First-principles data

Y3InN [Pm-3m] by SevenNet-l3i5 (machine-learned potential) => longitudinal sound velocity vl (polycrystalline) 4.824 km/s, polycrystalline transverse sound velocity 2.669 km/s, θD from the mean sound velocity 313.5 K
Ba4AsTe3 [Pm-3m] by PET-MAD-S 1.6 (machine-learned potential) => longitudinal sound velocity vl (polycrystalline) 3.439 km/s, polycrystalline transverse sound velocity 1.971 km/s, θD from the mean sound velocity 187.2 K